Simulation summary

We ran PET-MAD-S 1.6 (machine-learned potential) on the point defect Se_S in yttrium indium sulfide Y3InS [Cmcm] (1 in 6) and found that its substitution energy E_sub is 0.73 eV.
When the point defect Pd_Sn^{×} in Pd13Sn2 intermetallic [P-1] (30-atom cell, Pd-rich) is calculated with r²SCAN+D3(BJ)-ATM (remark: doubtful: it includes the strain energy of another functional's geometry), the defect formation energy is 0.02 eV.
When the (100) facet of Au2SnBi intermetallic [Pmmn] (8.8 Å film) is calculated with vdW-DF3-opt1 (remark: doubtful), the electronic density of states near the Fermi level (within about 0.2 eV) is 0.476 states/eV per atom.
We ran PBEsol on Sc substituting for Ti (next to 4 Bi and 8 Ti) in Ti7Bi [I4/mmm] (1 in 28) (remark: doubtful: it relaxed to a cell whose proportions differ from the given one's by over 8%) and found that its electronic density of states near the Fermi level (within about 0.4 eV) is 1.324 states/eV per atom.
We ran PBEsol on the (100) facet of rubidium nickel antimonide Rb2NiSb2 [Cmcm] (14.7 Å film) and found that its specific surface energy is 0.21 J/m2.
When the point defect Y_Sn in Ni3Sn intermetallic [P63/mmc] (1 in 6) is calculated with r2SCAN, the length of lattice vector a is 5.292 Å, the c-axis lattice parameter is 4.216 Å, the ⟨d⟩ from the doped site to its 12 NNs is 2.713 Å and the volumetric strain based on volume per atom is 1.997 %.
We ran MACE-MPA-0 (machine-learned potential) on Pb4Se4Sn3Te4Zn [C2/m] (remark: doubtful: the cell and its end members may not have kept one structure) and found that its PbSnSeTe–PbZnSeTe mixing energy (P2/m endmembers as reference) is 19.17 meV atom⁻¹.
We ran HSE06 on As3Bi2La8PTe2 [C2/m] and found that its mean atomic volume is 31.8 Å^3/atom.
When the point defect V_Pb^{×} (site 2 of 2) in Cs3RbCd2Pb2 intermetallic [Pm] (32-atom cell, from the pure elements) is calculated with LDA (remark: doubtful: it includes the strain energy of another functional's geometry), the defect formation energy is 1.90 eV.
We ran r²SCAN+rVV10 on the (100) surface of V2AuS4 [Imm2] (7.8 Å film) and found that its specific surface energy is 1.22 J/m2.
When the (110) surface of Ba2IrPdIn4 [Amm2] (9.8 Å film) is calculated with HSE06, the electronic density of states near the Fermi level (within about 0.2 eV) is 0.477 states/eV per atom.
We ran r2SCAN on the point defect Ca_Mg in MgIn7 intermetallic [Fm-3m] (1 in 4) and found that its substitution energy E_sub is -1.29 eV.